Simulation summary

We ran r²SCAN on PBEsol geometries on Ni₆₀Al₁₅O₂₅ as a non-crystalline solid (liquid-quenched, initial magnetic moments all aligned) (remark: its elements have begun to separate, so it may depend on the cell's size; this functional tends to overestimate metals' moments; a learned potential made the glass) and found that its average absolute local moment is 0.45 μ_B and its maximum on-site moment magnitude is 1.08 μ_B.
We ran DFT (PBEsol) on Ni₅Al₃ as a non-crystalline solid (liquid-quenched, initial magnetic moments all aligned) (remark: a learned potential made the glass) and found that its average absolute local moment is 0.00 μ_B and its maximum on-site moment magnitude is 0.00 μ_B.
When randomly placed Al atoms on Ni sites in Ni3Al in Pm-3m (12.0 per 100 lattice sites, or 16% of the Ni sites, begun with parallel moments) is calculated with DFT (PBEsol) (remark: any ferromagnetism of this host is weak, and may not be real), the site-averaged absolute magnetic moment is 0.00 μ_B and the highest absolute value of the atom-resolved magnetic moments mi is 0.00 μ_B.
When randomly placed interstitial O atoms in CoSi in P213 (12.0 per 100 lattice sites, begun with parallel moments) is calculated with LDA on PBEsol geometries (remark: a cell changed shape, which a film might not allow; not fully relaxed), the site-averaged absolute magnetic moment is 0.01 μ_B and the highest absolute value of the atom-resolved magnetic moments mi is 0.39 μ_B.